Relaxed structures from a DFT study of one Hf atom on free-standing monolayer 1H-MoTe2 with one Te vacancy in the upper face

They can include metastable forms and reference structures, such as a clean host or a free molecule. Learned potentials proposed many of the starting structures, and made any amorphous part.

A slab (HfMo21Te41, net moment 2 μB), relaxed in r2SCAN+rVV10:
63
Lattice="15.928 3.0653 0 -10.6187 12.2614 0 0 0 18" pbc="T T F"
Te -5.182 9.122 6.913
Te 9.07 9.096 6.889
Te 1.661 9.178 6.898
Te -7.235 12.204 6.921
Te 7.3 12.232 6.891
Te 5.3 3.145 6.983
Te 8.907 3.082 7.046
Te 0.043 6.193 7.01
Te 3.555 6.245 7.013
Te 7.133 6.181 7.012
Te -1.767 9.2 7.005
Te -3.554 12.28 6.952
Te -0.01 12.271 7.039
Te 3.445 12.352 7.014
Te 12.511 3.074 7.104
Te -3.407 6.044 7.057
Te 10.759 6.08 7.085
Te 5.34 9.347 7.051
Te 1.839 3.065 7.224
Te -1.473 2.874 7.326
Hf -9.728 11.355 8.626
Mo 5.262 1.059 8.69
Mo -6.854 10.147 8.729
Mo 7.493 10.146 8.744
Mo 5.375 11.642 8.742
Mo 7.098 4.121 8.787
Mo -5.223 7.133 8.797
Mo -1.713 7.189 8.845
Mo 5.349 7.24 8.782
Mo 8.936 7.17 8.816
Mo 1.766 7.258 8.841
Mo -3.554 10.219 8.766
Mo -0.009 10.193 8.809
Mo 3.212 10.193 8.781
Mo -1.802 13.26 8.802
Mo -3.43 4.055 8.904
Mo 10.681 4.06 8.891
Mo 3.635 4.271 8.86
Mo 1.672 13.348 8.894
Mo 0.158 4.426 8.986
Mo 0.487 1.836 9.204
Mo 14.036 3.898 9.156
Te -7.365 12.4 10.289
Te 5.37 9.378 10.467
Te -3.652 12.285 10.545
Te 5.326 3.046 10.565
Te 8.806 3.054 10.601
Te -3.469 6.14 10.636
Te 7.104 6.173 10.574
Te 3.615 6.312 10.637
Te -5.232 9.195 10.62
Te -1.81 9.257 10.604
Te -0.089 12.231 10.627
Te 3.491 12.255 10.598
Te 7.246 12.332 10.553
Te -1.65 3.092 10.733
Te 10.67 6.117 10.651
Te 1.69 9.234 10.714
Te 9.01 9.16 10.684
Te 0.023 6.36 10.775
Te 12.221 2.97 10.868
Te 1.928 3.4 10.87
Te 5.16 15.284 11.111

A slab (HfMo21Te41, net moment 2 μB), relaxed in r2SCAN+rVV10:
63
Lattice="15.928 3.0653 0 -10.6187 12.2614 0 0 0 18" pbc="T T F"
Te -6.838 12.119 6.898
Te -3.44 12.253 7.148
Te 5.289 3.116 7.222
Te 7.113 6.127 7.21
Te 0.014 6.236 7.221
Te 3.525 6.196 7.238
Te -5.265 9.096 7.175
Te 8.893 9.156 7.238
Te 7.009 12.279 7.179
Te 12.48 2.98 7.284
Te 8.902 3.057 7.261
Te -3.464 6.039 7.264
Te 10.726 6.066 7.295
Te -1.768 9.192 7.255
Te 1.767 9.205 7.259
Te 5.3 9.211 7.261
Te 0.05 12.251 7.311
Te 3.536 12.257 7.314
Te 1.785 3.033 7.441
Te -1.558 2.903 7.526
Hf -9.277 12.085 8.313
Mo -7.051 10.086 8.937
Mo -5.224 13.256 8.899
Mo 7.091 4.091 9.012
Mo -5.237 7.107 9.027
Mo 8.884 7.093 9.025
Mo 5.344 7.151 9.023
Mo -3.578 10.244 8.987
Mo 7.122 10.219 9.016
Mo -1.782 13.261 9.044
Mo 10.678 4.02 9.095
Mo -3.485 4.058 9.123
Mo 3.595 4.244 9.09
Mo -1.765 7.161 9.075
Mo 1.759 7.197 9.091
Mo 0 10.188 9.071
Mo 3.488 10.191 9.088
Mo 0.08 4.487 9.203
Mo 5.281 12.987 9.211
Mo 1.797 13.262 9.151
Mo 13.989 3.84 9.287
Mo 0.326 1.937 9.43
Te -7.281 12.359 10.426
Te 5.314 3.013 10.774
Te 8.819 3.048 10.835
Te 7.102 6.111 10.824
Te -5.313 9.189 10.793
Te -1.841 9.24 10.829
Te 5.354 9.197 10.811
Te 8.887 9.152 10.794
Te -3.602 12.256 10.81
Te -3.525 6.121 10.881
Te 10.635 6.091 10.86
Te 3.599 6.241 10.887
Te 1.752 9.211 10.904
Te 7.199 12.147 10.896
Te -0.048 12.227 10.87
Te -1.731 3.061 10.97
Te -0.025 6.371 11.026
Te 3.459 12.137 11.01
Te 5.214 15.077 11.001
Te 12.257 2.955 11.079
Te 1.857 3.398 11.102
